Calculated properties

When gaseous ZrCp(NMe2) (name: (cyclopentadienyl)(dimethylamido)zirconium) is calculated with r2SCAN-D4//ωB97X-D3(BJ) (remark: the singlet is spin-contaminated, so the true gap is probably about twice this), the electronic energy of the singlet state with respect to the triplet state is 0.14 eV.